Simulation summary

Task: estimate the r²SCAN+rVV10 result for amorphous Ca38B37Si25 oxide (remark: a learned potential made the glass).
Answer: density 2.602 g/cm³, Young's modulus 62.6 GPa, mean coordination of the cations 4.52, mean bond length 1.966 Å and formation energy -3.00 eV/atom

Task: estimate the r²SCAN+rVV10 result for In–Sn–Si–O glass (19.8 at.% In, 14.7 at.% Sn, 2.2 at.% Si and 63.4 at.% O) (remark: a learned potential made the glass).
Answer: density 6.526 g/cm³, Young's modulus 111 GPa, mean coordination of the cations 5.71, mean bond length 2.105 Å and formation energy -1.85 eV/atom

Q: What does r²SCAN+rVV10 give for In14.7Sn13.5Zn11.5O60.4 glass (remark: a learned potential made the glass)?
A: The density is 6.510 g/cm³, the Young's modulus is 114 GPa, the mean coordination of the cations is 5.36, the mean bond length is 2.088 Å and the formation energy is -1.72 eV/atom.

Q: What does r2SCAN give for amorphous Co63B19P18 (remark: a learned potential made the glass)?
A: The density is 7.550 g/cm³, the mean coordination is 11.2, the mean bond length is 2.365 Å and the formation energy is -0.141 eV/atom.

Q: What does r²SCAN+rVV10 give for Si26.3Ge7O66.7 glass (remark: a learned potential made the glass)?
A: The density is 2.509 g/cm³, the Young's modulus is 59.2 GPa, the mean coordination of the cations is 4.01, the mean bond length is 1.647 Å and the formation energy is -2.70 eV/atom.

Q: What does r2SCAN give for a-Fe-B-Co-Ta (14 at.% B, 13 at.% Co and 10 at.% Ta, balance Fe) (remark: a learned potential made the glass)?
A: The density is 9.089 g/cm³, the mean coordination is 12.4, the mean bond length is 2.539 Å and the formation energy is 0.0327 eV/atom.

Q: What does r²SCAN+rVV10 give for Ga–Zr–In–O glass (26.6 at.% Ga, 7.3 at.% Zr, 4.6 at.% In and 61.5 at.% O) (remark: a learned potential made the glass)?
A: The density is 5.506 g/cm³, the Young's modulus is 117 GPa, the mean coordination of the cations is 5.05, the mean bond length is 1.982 Å and the formation energy is -2.33 eV/atom.

Task: estimate the r²SCAN+rVV10 result for amorphous Ti56Ta44 oxide (remark: a learned potential made the glass).
Answer: density 5.901 g/cm³, Young's modulus 109 GPa, mean coordination of the cations 5.69, mean bond length 1.955 Å and formation energy -3.16 eV/atom

Task: estimate the r²SCAN+rVV10 result for Zr31.6Sc2O66.3 glass (remark: a learned potential made the glass).
Answer: density 5.426 g/cm³, Young's modulus 136 GPa, mean coordination of the cations 6.59, mean bond length 2.136 Å and formation energy -3.66 eV/atom

Task: estimate the r²SCAN+rVV10 result for Hf–Si–La–O glass (19.2 at.% Hf, 8.9 at.% Si, 6.2 at.% La and 65.6 at.% O) (remark: a learned potential made the glass).
Answer: density 6.987 g/cm³, Young's modulus 106 GPa, mean coordination of the cations 5.85, mean bond length 2.106 Å and formation energy -3.55 eV/atom

Task: estimate the r²SCAN+rVV10 result for Si–O–N glass (38.7 at.% Si, 28.8 at.% O and 32.5 at.% N) (remark: a learned potential made the glass).
Answer: density 2.767 g/cm³, Young's modulus 173 GPa, mean coordination of the cations 4.00, mean bond length 1.697 Å and formation energy -1.85 eV/atom

Task: estimate the r²SCAN+rVV10 result for amorphous Ti64Ga31Ge5 oxide (remark: a learned potential made the glass).
Answer: density 4.311 g/cm³, Young's modulus 125 GPa, mean coordination of the cations 5.33, mean bond length 1.928 Å and formation energy -2.86 eV/atom